Calculated properties

Ag2CuAlSe4 (space group I-4, tetragonal), Mg at the Cu position, substituted fraction x = 1/4 by PBEsol → substitutional energy -2.1 eV
Na3Sr3P2Sb (space group P-62m, hexagonal) by r2SCAN → volume 27 Å^3/atom
RhAsTe (space group P213), (001) surface, 15.4 Å film by vdW-DF-cx → ionization potential 4.8 eV
Sc5CCl8 (space group C2/m, monoclinic), S at the Cl position (site 2 of 4), substituted fraction x = 1/16 by HSE06 → mean density of states in a window of roughly ±0.4 eV centred on EF 0.233 states/eV per atom
(110)-oriented Ba2Sr6Ca surface (space group C2/m, monoclinic), 10.8 Å slab by r2SCAN → E_vac − EF 2.3 eV
Y5Ga2Sn (space group Fmmm) by r2SCAN+D3(BJ)+SOC → mean density of states in a window of roughly ±0.4 eV centred on EF 0.888 states/eV per atom
Ga3N2As (space group P3m1, trigonal), neutral vacancy on the As sublattice (site 1 of 2), pure-element reservoirs, 36-atom supercell by r2SCAN+SOC (remark: doubtful: it includes the strain energy of another functional's geometry) → defect formation energy -1.6 eV
BiSb2GaSe6, Cd substituting for Ga in a sheet, 1 in 4 by PBEsol → substitutional energy 0.1 eV
(100)-oriented SrCoNiP2 surface (space group I-4m2, tetragonal), 5.7 Å slab by PBEsol → mean density of states in a window of roughly ±0.2 eV centred on EF 0.585 states/eV per atom, maximum local spin moment 0.000 μ_B
Pt2CuS4 (space group P-1, triclinic), Te at the S position (next to 2 Cu and 2 Pt), substituted fraction x = 1/24 by MACE-MPA-0 (machine-learned potential) → substitutional energy 0.4 eV
Hf4VC5 (space group R-3m, rhombohedral), neutral vanadium-on-Hf antisite defect (site 2 of 2), periodic cell with 30 atoms by MS-PBEl → mean density of states in a window of roughly ±0.4 eV centred on EF 0.271 states/eV per atom
MnFe4CoNi2 (space group P2/m, monoclinic), neutral vacancy on the Fe sublattice (next to 2 Co, 4 Fe, 2 Mn and 4 Ni), pure-element reservoirs, 32-atom supercell by r2SCAN (remark: doubtful: it includes the strain energy of another functional's geometry) → defect formation energy 1.3 eV
(001)-oriented Ca2RuSi2 surface (space group C2/m, monoclinic), 8.8 Å slab by HSE06 (remark: doubtful: it includes the strain energy of another functional's geometry) → surface energy γ 1.0 J/m2
Ca4Pt3Ag (space group R-3m, rhombohedral) by MACE-MPA-0 (machine-learned potential) → volume 22 Å^3/atom
Ti2Mo2S5Se3 (space group P3m1, trigonal), neutral vacancy on the Se sublattice (site 1 of 3), pure-element reservoirs, 36-atom supercell by MACE-MPA-0 (machine-learned potential) (remark: doubtful: it includes the strain energy of another functional's geometry) → defect formation energy 2.2 eV
HfZrAsP (space group P6_3mc, hexagonal), Cl at the P position, substituted fraction x = 1/8 by mTASK → mean density of states in a window of roughly ±0.4 eV centred on EF 0.279 states/eV per atom